Simulation summary

r2SCAN-D4/SMD//B3LYP-D4 gives the H3O⁺-promoted hydrolysis of the Si–N bond of the Si3N4 model cluster Si(NH2)2(OH)-NHSiH3 in water (plus 4 explicit H2O, etchant conc. 1 M, proceeding associatively) (remark: this method missed its lab check; in ωB97M-V/SMD it lies below a neighboring minimum, so is no barrier from that side) a ΔG‡(TS2, H transfer) measured from the separated reactants at 25 °C of -24.0 kJ mol⁻¹ and a Gibbs free energy of TS3 (2 H transfers) relative to the separated reactants at 25 °C of -26.6 kJ mol⁻¹. LC-ωPBE-D3(BJ)/SMD//B3LYP-D4 predicts that the aqueous cleavage of the Sn-O bond of Sn(OH)3-OSn(OH)3 (a cluster model of SnO2) by HO2⁻ (keeping its O-O bond) (3 further explicit waters, etchant at 1 mol/L, a path on which the metal first binds the new group) (remark: this method missed its lab check; in ωB97M-V/SMD it lies below a neighboring minimum, so is no barrier from that side; includes the metal's uptake of water; the metal may hold too few waters; forms with a further bridge, which can be much lower, were left out) has a ΔG‡(TS2, H transfer) measured from the separated reactants at 25 °C of -145.4 kJ mol⁻¹. LC-ωPBE-D3(BJ)/SMD//B3LYP-D4 predicts that the two-HF pathway for Ta–O cleavage in the TaO(OH)2-OTaO(OH)2 model of Ta2O5 in aqueous solution (microsolvated by 3 additional H2O, c(preassociated etchant) = 1 mol/L, entering ligand first adds to the metal center) (remark: this method missed its lab check; includes the metal's uptake of water; the metal may hold too few waters; forms with a further bridge, which can be much lower, were left out) has a ΔG_TS2 (Ta-F bond forming + H transfer, T = 25 °C, relative to the free reactants) of -105.1 kJ mol⁻¹, a ΔG(IM2) relative to isolated reactants (bond unbroken, new metal-bound group other than H₂O, T = 25 °C) of -174.8 kJ mol⁻¹ and a Gibbs free energy of TS3 (2 H transfers) relative to the separated reactants at 25 °C of -113.3 kJ mol⁻¹. DLPNO-CCSD(T)/CBS//B3LYP-D4 plus ωB97M-V/SMD solvation gives the aqueous cleavage of the Si-Cl bond of Si(SiH3)3-Cl (a cluster model of silicon after a halogen's etch) by HF2⁻ (2 further explicit waters, etchant at 1 mol/L, associative path) (remark: this method missed its lab check; no saddle was found, so a constrained structure stands in for it) a Gibbs free energy of TS2 (Si–Cl bond cleavage) relative to the separated reactants at 25 °C of -4.3 kJ mol⁻¹. ωB97M-V/SMD//B3LYP-D4 gives the reaction of the SiGe model cluster Si(GeH3)2(OH)-GeH3 with HF2⁻ and NH4⁺ in water that breaks the Si–Ge bond (associative mechanism, 3 additional explicit waters, preformed etchant complex at 1 mol/L) (remark: this method missed its lab check; no saddle was found, so a constrained structure stands in for it) a Gibbs free energy of TS2 (Si–Ge bond cleavage) relative to the separated reactants at 25 °C of 58.9 kJ mol⁻¹. LC-ωPBE-D3(BJ)/SMD//B3LYP-D4 gives water attack on the SiN_x model cluster SiF3-NHSiH3 in the aqueous phase with rupture of the Si–N bond (4 additional explicit water molecules, pure water, associative mechanism) (remark: this method missed its lab check; in ωB97M-V/SMD it lies below a neighboring minimum, so is no barrier from that side) a ΔG‡(TS2, H transfer) measured from the separated reactants at 25 °C of 3.4 kJ mol⁻¹. ωB97M-V/C-PCM//B3LYP-D4 predicts that the combined attack of HF and H3O⁺ on a GeH2(SiH3)-SiH3 cluster representing SiGe with Ge–Si bond rupture in aqueous medium (3 additional explicit waters, 1 M preassociated etchant, dissociative mechanism) (remark: this method missed its lab check; no saddle was found, so a constrained structure stands in for it) has a G(TS2) − G(separated reactants) at 25 °C (TS2: Ge–F formation + 2 H transfers) of 143.9 kJ mol⁻¹. r2SCAN-D4/SMD//B3LYP-D4 gives the cleavage of the Si–Ge bond by aqueous F⁻ in the SiH2(GeH3)-GeH3 cluster model of SiGe (plus 6 explicit H2O, etchant conc. 1 M, proceeding associatively) (remark: this method missed its lab check; no saddle was found, so a constrained structure stands in for it) a Gibbs free energy of TS2 (Si–Ge bond cleavage) relative to the separated reactants at 25 °C of 76.3 kJ mol⁻¹ and a free-energy change at 25 °C on going from the isolated reactants to the third transition state (formation of the Si-O bond) of 76.5 kJ mol⁻¹. ωB97M-V/C-PCM//B3LYP-D4 gives the rupture of the Hf–N linkage of Hf(OH)3-NHHf(OH)3, a molecular model of the oxidised hafnium nitride surface, by the F⁻ anion in aqueous medium (3 extra explicit H2O, [etchant] = 1 M, incoming ligand coordinates to the metal first) (remark: this method missed its lab check; includes the metal's uptake of water; the metal may hold too few waters; forms with a further bridge, which can be much lower, were left out) a Gibbs free energy of TS2 (Hf–N bond cleavage) relative to the separated reactants at 25 °C of -187.9 kJ mol⁻¹. r2SCAN-D4/SMD//B3LYP-D4 gives the cleavage of the Mo–O bond by aqueous F⁻ in the MoO2(OH)-OMoO2OH cluster model of MoO3 (6 extra explicit H2O, [etchant] = 1 M, incoming ligand coordinates to the metal first) (remark: this method missed its lab check; no saddle was found, so a constrained structure stands in for it; includes the metal's uptake of water; the metal may hold too few waters; forms with a further bridge, which can be much lower, were left out) a Gibbs free energy of TS2 (Mo–O bond cleavage) relative to the separated reactants at 25 °C of -44.2 kJ mol⁻¹. r2SCAN-D4/SMD//B3LYP-D4 gives the aqueous cleavage of the Si-O bond of Si(CF3)(OH)2-OSiH3 (a cluster model of a low-k film or a silane's monolayer) by water (3 further explicit waters, in pure water, associative path) (remark: this method missed its lab check; in ωB97M-V/SMD it lies below a neighboring minimum, so is no barrier from that side) a ΔG‡(TS2, H transfer) measured from the separated reactants at 25 °C of 22.9 kJ mol⁻¹ and a ΔG(separated reactants → H-transfer TS3) at 25 °C of 27.0 kJ mol⁻¹. LC-ωPBE-D3(BJ)/SMD//B3LYP-D4 predicts that Ge-O bond breaking by HF2⁻(aq) in SiGe modeled as a Ge(SiH3)3-OH cluster (plus 3 explicit H2O, etchant conc. 1 M, proceeding associatively) (remark: this method missed its lab check; no saddle was found, so a constrained structure stands in for it) has a Gibbs free energy of TS2 (Ge–O bond cleavage) relative to the separated reactants at 25 °C of 36.5 kJ mol⁻¹. ωB97M-V/SMD//B3LYP-D4 gives the SiH3-SiH3/OH⁻ etch reaction (silicon cluster model, Si-Si bond breaking, aqueous) (no extra explicit H2O, [etchant] = 1 M, associative mechanism) (remark: this method missed its lab check; no saddle was found, so a constrained structure stands in for it; in ωB97M-V/SMD it lies below a neighboring minimum, so is no barrier from that side; with so few waters the separated reactants lie too high, so the etchant seems too reactive) a G_rel of the second TS (Si–Si bond rupture, 25 °C, zero at the isolated reactants) of -18.9 kJ mol⁻¹. LC-ωPBE-D3(BJ)/SMD//B3LYP-D4 gives the In(OH)2(H2O)-PH2 + H2O2 reaction in water (In–P bond oxidation, cluster model of InP) (explicit solvation by 2 extra waters, 1 molar etchant, oxidation in more than one elementary step) (remark: this method missed its lab check; no saddle was found, so a constrained structure stands in for it; includes the metal's uptake of water; the metal may hold too few waters) a Gibbs free energy change ΔG on going from the separated reactants to the second TS (In–O bond formation) at 25 °C of -327.2 kJ mol⁻¹. PBE0-D3(BJ)/SMD//B3LYP-D4 gives aqueous-phase scission of the silicon–oxygen bond in Si(OSiH3)F2-OSiH3 (a molecular model for SiO2) by H3PO4 (plus 4 explicit H2O, etchant conc. 1 M, proceeding associatively) (remark: this method missed its lab check; in ωB97M-V/SMD it lies below a neighboring minimum, so is no barrier from that side) a ΔG‡(TS2, H transfer) measured from the separated reactants at 25 °C of 41.9 kJ mol⁻¹.